{"compound": "Hf", "space_group": "P63/mmc, no. 194", "system": "Si_Hf at the (0001) I2 stacking fault", "method": "r²SCAN", "shortest interatomic distance from Si at the site adjacent to the fault plane (closest site) [angstrom]": 3.054, "nearest-neighbor distance of Si far from the fault [angstrom]": 3.04, "defect relaxation volume away from the fault, in the bulk-like region [Å³]": -11.9}
{"compound": "AlN", "space_group": "P63mc, no. 186", "system": "substitutional Si on the Al site at a pure-edge threading dislocation (b = a), Burgers vector 1/3⟨11-20⟩, line along [0001], glide plane (1-100), core structure: 4 ring, one defect per 10.0 Å of line", "method": "r²SCAN", "nearest-neighbour distance of Si in the bulk, charge state +1 [angstrom]": 1.77, "q_Löwdin(Si), bulk, defect charge +1 [e]": 1.47}
{"compound": "Ru", "space_group": "P63/mmc, no. 194", "system": "substitutional Si on the Ru site at a prismatic ⟨a⟩ edge dislocation, Burgers vector 1/3⟨11-20⟩, line along [0001], glide plane (1-100), one defect per 8.5 Å of line", "method": "GGA-PBEsol", "distance between Si and its closest neighboring atom in the bulk [angstrom]": 2.63, "Löwdin atomic charge on Si (bulk) [e]": -0.27}
{"compound": "Rh", "space_group": "Fm-3m, no. 225", "system": "substitutional Si on the Rh site at the 1/2⟨110⟩ edge dislocation, Burgers vector 1/2⟨110⟩, line along ⟨112⟩, glide plane (111), one defect per 9.3 Å of line", "method": "GGA-PBEsol", "distance between Si and its closest neighboring atom at the core [angstrom]": 2.44, "Löwdin atomic charge of Si at the dislocation core [e]": -0.20, "distance r from the core center, most stable site [angstrom]": 4.1, "excess Voronoi volume of the lowest-energy site, evaluated in the undecorated dislocation core [%]": -2.3}
{"compound": "Ta", "space_group": "Im-3m", "system": "Si on Ta's site at the 1/2⟨111⟩ screw dislocation, Burgers vector 1/2⟨111⟩, line along ⟨111⟩, one defect per 8.5 Å of line", "method": "GGA-PBEsol", "distance between Si and its closest neighboring atom at the core [angstrom]": 2.7, "Löwdin atomic charge of Si at the dislocation core [e]": -0.31, "distance r from the core center, most stable site [angstrom]": 3.1, "excess Voronoi volume of the lowest-energy site, evaluated in the undecorated dislocation core [%]": 0.6}